compound  case  functional  remark  result
SiO₂(101) (α-cristobalite, single SiOH: 4.9 nm⁻²)  C atom (in C12H31AlN3; bonded to 3 H and C; 1.8 Å above the adsorbate-free surface's top heavy atom; one of 3 alike) of reacted Al(NEt2)3 (turned into C12H31AlN3 (with H from the slab, on O)), coverage 0.61 per nm²  r²SCAN ΔSCF on r²SCAN+rVV10 geometries  not checked against measurements; other products may be lower  core-level C 1s binding-energy shift (relative to C bonded to 3 H and C in gaseous Al(NEt2)3) 0.56 eV
W(110) with one threefold-site O atom per two top-layer W atoms (2×1 periodicity)  C atom (in C2H5; bonded to 3 H and C) of the adsorbed product of the step ZnEt2 → ZnEt* + Et*, coverage 0.88 per nm²  r²SCAN ΔSCF on r²SCAN+rVV10 geometries  not checked against measurements; the product may have lower forms  C 1s core-level shift vs. C bonded to 3 H and C in gaseous DEZ (adsorbate-free surface work function added) -1.16 eV; initial-state part of the C 1s shift (relative to C bonded to 3 H and C in gaseous ZnEt2, after adding the adsorbate-free surface's work function) 1.11 eV; final-state (screening) part of the C 1s shift (relative to C bonded to 3 H and C in gaseous ZnEt2, after adding the adsorbate-free surface's work function) -2.27 eV
clean cubic TaN(100) in a distorted geometry  C atom (bonded to H and 3 F) of intact adsorbed CHF3, coverage 0.65 per nm²  PBEsol ΔSCF on r²SCAN+rVV10 geometries  not checked against measurements; the thin slab distorts; the surface is metastable, as it has a lower form; the slab is probably too thin, so it may be 0.4 eV off  C 1s CLS after adding the surface's pre-adsorption work function (ref. C bonded to H and 3 F in CHF₃ gas) -2.78 eV
Mo(110) with one threefold-site O atom per two top-layer Mo atoms (2×1 periodicity)  C atom (bonded to H, 2 C and Zr; one of 5 alike) of intact adsorbed ZrCp(NMe2)3, coverage 0.89 per nm²  RPBE ΔSCF on r²SCAN+rVV10 geometries  not checked against measurements; at best metastable, as a reacted form is lower; a charge-transfer final state, so the main line may lie higher  core-level C 1s binding-energy shift (relative to C bonded to H, 2 C and Zr in gaseous ZrCp(NMe2)3, after adding the adsorbate-free surface's work function) 0.01 eV
pristine Cu₂O (111) facet  C atom (in C8H21N2Si; bonded to 3 H and C; one of 4 alike) of reacted SiH2(NEt2)2 (split into C8H21N2Si (on Cu and O) and H (on Cu)), coverage 0.81 per nm²  HSE06 ΔSCF on r²SCAN+rVV10 geometries  not checked against measurements; another termination may be more stable; the surface is metastable, as it has a lower form; includes a rearrangement of the slab; other products may be lower  C 1s binding energy shift vs. C bonded to 3 H and C in gas-phase BDEAS 0.42 eV
hydroxylated m-ZrO₂(1̄11) at a bridging OH coverage of 4.5 nm⁻²  C atom (bonded to H, N and C) of intact adsorbed pyrrole, coverage 0.75 per nm²  r²SCAN ΔSCF on r²SCAN+rVV10 geometries  not checked against measurements  core-level C 1s binding-energy shift (relative to C bonded to H, N and C in gaseous pyrrole) -0.76 eV; initial-state part of the C 1s shift (relative to C bonded to H, N and C in gaseous pyrrole) 0.50 eV; final-state (screening) part of the C 1s shift (relative to C bonded to H, N and C in gaseous pyrrole) -1.26 eV
F-terminated m-HfO₂(1̄11) (18.3 F nm⁻²)  C atom (bonded to 2 H, C and S) of intact adsorbed BuSH, coverage 0.76 per nm²  r²SCAN ΔSCF on r²SCAN+rVV10 geometries  not checked against measurements; the surface is metastable, as it has a lower form; a bond of the surface opens  core-level C 1s binding-energy shift (relative to C bonded to 2 H, C and S in gaseous BuSH) -0.02 eV; initial-state part of the C 1s shift (relative to C bonded to 2 H, C and S in gaseous BuSH) 1.14 eV; final-state (screening) part of the C 1s shift (relative to C bonded to 2 H, C and S in gaseous BuSH) -1.16 eV
4H-SiC  complex of germanium on the silicon site and titanium on the silicon site, 4H polytype, charge 0, on the Si site with 4 C at 1.89 to 1.90 Å and the Si site with 4 C at 1.88 to 1.89 Å, atom: C with 2 Si at 1.86 Å, 1 Ge at 1.95 Å and 1 Ti at 2.01 Å, 2.0 Å from the defect  PBEsol ΔSCF on r²SCAN geometries  such values missed their lab check  C 1s binding energy shift with respect to the corresponding site in the pristine bulk -0.34 eV; C 1s XPS chemical shift vs. the mean of all carbon sites in the defect-free crystal -0.31 eV
bare AlN(10-10)  C atom (in C2H6N; bonded to 3 H and N; C-N 1.46 Å) of reacted Sn(NMe2)4 (split into C4H12N2Sn (on Al and N), C2H6N (on Al and N) and C2H6N (on Al)), coverage 0.59 per nm²  HSE06 ΔSCF on r²SCAN+rVV10 geometries  not checked against measurements; other products may be lower  C 1s core-level shift relative to C bonded to 3 H and N in gas-phase Sn(NMe2)4 -0.91 eV
clean anatase TiO₂(101) surface  C atom (in C3H7O; bonded to 3 H and C; one of 2 alike) of the adsorbed product of the step Ti(OiPr)4 → Ti(OiPr)3* + OiPr*, coverage 0.86 per nm²  HSE06 ΔSCF on r²SCAN+rVV10 geometries  not checked against measurements; the product may have lower forms  core-level C 1s binding-energy shift (relative to C bonded to 3 H and C in gaseous Ti(OiPr)4) 0.05 eV
hydroxylated α-Al₂O₃(0001) surface with 5.1 terminal and 5.1 bridging OH groups per nm²  C atom (bonded to H and 2 C; one of 3 alike) of intact adsorbed pyridine, coverage 0.73 per nm²  PBEsol ΔSCF on r²SCAN+rVV10 geometries  not checked against measurements; a bond of the surface opens  core-level C 1s binding-energy shift relative to C bonded to H and 2 C in gaseous pyridine, a mean over 3 such atoms 0.48 eV
Ru(0001), with a quarter layer of O in hcp hollows (2×2)  C atom (bonded to H and 2 C; one of 4 alike) of intact adsorbed benzotriazole, coverage 0.99 per nm²  RPBE ΔSCF on r²SCAN+rVV10 geometries  not checked against measurements  core-level C 1s binding-energy shift (relative to C bonded to H and 2 C in gaseous benzotriazole, a mean over 4 such atoms, after adding the adsorbate-free surface's work function) -1.54 eV
clean Pt(111)  C atom (bonded to O and 2 C) of intact adsorbed acetylacetone (enol), coverage 0.94 per nm²  PBEsol ΔSCF on r²SCAN+rVV10 geometries  not checked against measurements  core-level C 1s binding-energy shift (relative to C bonded to O and 2 C in gaseous Hacac, 1.31, 1.38 and 1.49 Å from its heavy neighbours, after adding the adsorbate-free surface's work function) -1.24 eV
bare TiN(100)  C atom (bonded to H, 2 C and Hf; one of 10 alike) of intact adsorbed HfCp2Cl2, coverage 0.86 per nm²  r²SCAN ΔSCF on r²SCAN+rVV10 geometries  not checked against measurements; the hole is probably overscreened in this small cell; a charge-transfer final state, so the main line may lie higher  core-level C 1s binding-energy shift (relative to C bonded to H, 2 C and Hf in gaseous HfCp2Cl2, after adding the adsorbate-free surface's work function) -2.44 eV; final-state (screening) part of the C 1s shift (relative to C bonded to H, 2 C and Hf in gaseous HfCp2Cl2, after adding the adsorbate-free surface's work function) -2.39 eV
clean Rh(111)  C atom (in C4H9S; bonded to 2 H and 2 C; one of 2 alike) of reacted BuSH (split into C4H9S (on Rh) and H (on Rh)), coverage 1.01 per nm²  r²SCAN ΔSCF on r²SCAN+rVV10 geometries  not checked against measurements; other products may be lower  core-level C 1s binding-energy shift (relative to C bonded to 2 H and 2 C in gaseous BuSH, the lower in binding energy of 2 such, after adding the adsorbate-free surface's work function) -1.13 eV; initial-state part of the C 1s shift (relative to C bonded to 2 H and 2 C in gaseous BuSH, the lower in binding energy of 2 such, after adding the adsorbate-free surface's work function) 0.96 eV; final-state (screening) part of the C 1s shift (relative to C bonded to 2 H and 2 C in gaseous BuSH, the lower in binding energy of 2 such, after adding the adsorbate-free surface's work function) -2.09 eV
clean Cu(111)  C atom (in a molecule with no bond to the surface; bonded to H, N and C; one of 2 alike) of intact adsorbed pyrrole, coverage 1.14 per nm²  RPBE ΔSCF on r²SCAN+rVV10 geometries  not checked against measurements; a charge-transfer final state, so the main line may lie higher  core-level C 1s binding-energy shift (relative to C bonded to H, N and C in gaseous pyrrole, after adding the adsorbate-free surface's work function) -0.76 eV
hydroxylated (111) surface of bixbyite-type In₂O₃ with a bridging OH coverage of 3.4 nm⁻²  C atom (in C12H33HfN4; bonded to 3 H and N; C-N 1.48 Å) of reacted Hf(NEtMe)4 (turned into C12H33HfN4 (with H from the slab, on O)), coverage 0.56 per nm²  r²SCAN ΔSCF on r²SCAN+rVV10 geometries  not checked against measurements; other products may be lower  C 1s CLS referenced to C bonded to 3 H and N in free Hf(NMeEt)4, average of 4 like atoms -0.17 eV; ground-state (initial-state) contribution to the C 1s binding-energy shift relative to C bonded to 3 H and N in gaseous Hf(NEtMe)4, averaged over 4 such atoms 0.61 eV; relaxation part of the C 1s core-level binding-energy shift relative to C with 3 H and N neighbors in isolated gas-phase tetrakis(ethylmethylamino)hafnium, averaged over 4 such atoms -0.78 eV
bare Ir(111)  C atom (in C7H9Ru; bonded to 2 H and 2 C) of the adsorbed product of the step Ru(EtCp)2 → Ru(EtCp)* + EtCp*, coverage 0.98 per nm²  r²SCAN ΔSCF on r²SCAN+rVV10 geometries  not checked against measurements; the product may have lower forms  core-level C 1s binding-energy shift (relative to C bonded to 2 H and 2 C in gaseous Ru(EtCp)2, after adding the adsorbate-free surface's work function) -0.05 eV; initial-state part of the C 1s shift (relative to C bonded to 2 H and 2 C in gaseous Ru(EtCp)2, after adding the adsorbate-free surface's work function) 1.82 eV; final-state (screening) part of the C 1s shift (relative to C bonded to 2 H and 2 C in gaseous Ru(EtCp)2, after adding the adsorbate-free surface's work function) -1.87 eV
hydroxylated hexagonal La2O3(0001), with 10.0 OH per nm²  C atom (in CHO2; bonded to H and 2 O) of reacted HCOOH (split into CHO2 (on La) and H (on O)), coverage 0.83 per nm²  HSE06 ΔSCF on r²SCAN+rVV10 geometries  not checked against measurements; one of several forms of this termination; the surface is metastable, as it has a lower form; other products may be lower; a little less sure, as it converged slowly  C 1s BE relative to that of C coordinated to H and 2 O in HCOOH vapor -3.75 eV
clean Ta(110)  C atom (in C14H17Ru; bonded to H, 2 C and Ru, and to Ta of the surface) of reacted Ru(EtCp)2 (split into C14H17Ru (on Ta) and H (on Ta)), coverage 0.81 per nm²  r²SCAN ΔSCF on r²SCAN+rVV10 geometries  not checked against measurements; other products may be lower  core-level C 1s binding-energy shift (relative to C bonded to H, 2 C and Ru in gaseous Ru(EtCp)2, the lower in binding energy of 2 such, after adding the adsorbate-free surface's work function) -0.19 eV; initial-state part of the C 1s shift (relative to C bonded to H, 2 C and Ru in gaseous Ru(EtCp)2, the lower in binding energy of 2 such, after adding the adsorbate-free surface's work function) 2.16 eV; final-state (screening) part of the C 1s shift (relative to C bonded to H, 2 C and Ru in gaseous Ru(EtCp)2, the lower in binding energy of 2 such, after adding the adsorbate-free surface's work function) -2.35 eV
bare wurtzite ZnO(101̄0) surface  C atom (in C2H6N; bonded to 3 H and N; one of 2 alike) of the adsorbed product of the step ZrCp(NMe2)3 → Zr(C5H5)(NMe2)2* + NMe2*, coverage 0.75 per nm²  r²SCAN ΔSCF on r²SCAN+rVV10 geometries  not checked against measurements; the product may have lower forms  ΔBE(C 1s) relative to C bound to 3 H and N in CpZr(NMe2)3 vapor -0.70 eV; initial-state part of the C 1s shift (relative to C bonded to 3 H and N in gaseous ZrCp(NMe2)3) 0.38 eV; screening part of the C 1s XPS binding-energy shift relative to C bonded to 3 H and one N in gas-phase CpZr(NMe2)3 -1.08 eV
clean β-Si₃N₄(0001) slab  C atom (bonded to 3 H and Si; C-Si 1.86 Å) of intact adsorbed SiMe3(NHSiMe3), coverage 0.67 per nm²  PBEsol ΔSCF on r²SCAN+rVV10 geometries  not checked against measurements; the surface is metastable, as it has a lower form; at best metastable, as a reacted form is lower  core-level C 1s binding-energy shift (relative to C bonded to 3 H and Si in gaseous SiMe3(NHSiMe3)) -0.06 eV
bare RuAl(110)  C atom (in C12H13Ru; bonded to H and 2 C, and to 2 Ru of the surface) of reacted (benzene)(1,3-cyclohexadiene)ruthenium (split into C12H13Ru (on Al and Ru) and H (on Ru)), coverage 1.00 per nm²  RPBE ΔSCF on r²SCAN+rVV10 geometries  not checked against measurements; other products may be lower  core-level C 1s binding-energy shift (relative to C bonded to H, 2 C and Ru in gaseous Ru(C6H6)(chd), a mean over 6 such atoms, after adding the adsorbate-free surface's work function) -0.92 eV
diamond (C)  complex of a substitutional boron atom and a substitutional tin atom, charge +1, atom: C with 1 B at 1.53 Å, 3 C at 1.54 to 1.59 Å and 1 Sn at 2.48 Å, 1.5 Å from the defect  r²SCAN ΔSCF  such values missed their lab check; one k-point can split like atoms by about 0.3 eV  ΔEB(C 1s) relative to the perfect crystal 0.60 eV; C 1s BE shift due to initial-state effects, relative to the perfect lattice 0.78 eV; final-state contribution to the C 1s core-level shift relative to the perfect crystal -0.18 eV
clean Ni(111)  C atom (in C5MoO5; bonded to O and Mo; one of 2 alike) of reacted Mo(CO)6 (split into C5MoO5 (on Ni) and CO (on Ni)), coverage 1.20 per nm²  RPBE ΔSCF on r²SCAN+rVV10 geometries  not checked against measurements; other products may be lower  C 1s core-level shift (work function of the adsorbate-free surface added) with respect to C bound to O and Mo in gaseous molybdenum hexacarbonyl -2.77 eV
hydroxylated rutile SnO2(110), with 4.7 terminal OH and 4.7 bridging OH per nm²  C atom (in C2H6In; bonded to 3 H and In; one of 2 alike) of the adsorbed product of the step O-H* + InMe3 → O-InMe2* + CH4, coverage 0.78 per nm²  PBEsol ΔSCF on r²SCAN+rVV10 geometries  not checked against measurements; the product may have lower forms  C 1s core-level shift relative to C bonded to 3 H and In in gas-phase InMe3 -0.66 eV
Si₀.₅Ge₀.₅(100) passivated with OH on the Si end and H on the Ge end of every dimer, switching sides from one dimer to the next in the row  C atom (in C2H6Al; bonded to 3 H and Al; one of 2 alike) of the adsorbed product of the step O-H* + AlMe3 → O-AlMe2* + CH4, coverage 0.82 per nm²  r²SCAN ΔSCF on r²SCAN+rVV10 geometries  not checked against measurements; one random arrangement of the alloy; the product may have lower forms  C 1s XPS chemical shift vs. gas-phase Al(CH3)3 (its C bonded to 3 H and Al) -0.86 eV; initial-state C 1s CLS (ref.: C bonded to 3 H and Al in gas-phase TMA, AlMe3) 0.48 eV; relaxation part of the C 1s core-level binding-energy shift relative to C with 3 H and Al neighbors in isolated gas-phase trimethylaluminum -1.34 eV
a-InGaZnO₄ (6.9 OH/nm²)  C atom (bonded to N and 3 C; C-N 1.47 Å, C-C 1.53 Å) of intact adsorbed SiH2(NHtBu)2, coverage 0.43 per nm²  r²SCAN ΔSCF on r²SCAN+rVV10 geometries  not checked against measurements; one small patch, and a learned potential made the glass; the surface is metastable, as it has a lower form; a bond of the surface opens  core-level C 1s binding-energy shift (relative to C bonded to N and 3 C in gaseous SiH2(NHtBu)2) -0.90 eV; initial-state part of the C 1s shift (relative to C bonded to N and 3 C in gaseous SiH2(NHtBu)2) -0.17 eV; final-state (screening) part of the C 1s shift (relative to C bonded to N and 3 C in gaseous SiH2(NHtBu)2) -0.73 eV
p(2×2) asymmetric-dimer reconstruction of clean Si(100)  C atom (bonded to H and 2 C; one of 3 alike) of intact adsorbed pyridine, coverage 0.85 per nm²  HSE06 ΔSCF on r²SCAN+rVV10 geometries  not checked against measurements; less sure, as electrons probably drifted into a level that the hole pulls down  core-level C 1s binding-energy shift relative to C bonded to H and 2 C in gaseous pyridine, a mean over 3 such atoms -0.18 eV
SiO2 on the polar faces of 4H-SiC (model 4)  C atom (bonded to 1 C at 1.64 Å and 3 Si at 1.90 to 1.94 Å; 1.7 Å from the defect's centre; 1.3 Å into the 4H-SiC from the interface at the Si face (0001) of 4H-SiC) at a regular C-C bond with added F (charge -1; 0.2 Å into the 4H-SiC from the interface at the Si face (0001) of 4H-SiC) in a stack  HSE06 ΔSCF  atoms' shifts narrowly missed their lab check; one small model of the interface; the passivant doesn't stay bonded at the defect  C 1s chemical shift relative to the same atom in the absence of the defect -0.46 eV